Calculated properties

Ge(100)-(2×1), with one H on each dimer atom, recoil ejection of GeH from the surface, kick along the outward normal to the group GeH as a whole, which has 3 Ge-Ge bonds to the surface and whose Ge lies 1.45 Å below the highest atom, 1.28 nm² cell at 0 K, one trajectory after a recoil of 8.04 eV
functional: r²SCAN molecular dynamics
rise of the GeH (at 12.97 fs): 0.58 Å
rise of the GeH (at 25.45 fs): 1.08 Å
rise of the GeH (at 39.38 fs): 1.54 Å
rise of the GeH (at 55.92 fs): 2.01 Å
rise of the GeH (at 76 fs): 2.52 Å
rise of the GeH (at 97.51 fs): 3.02 Å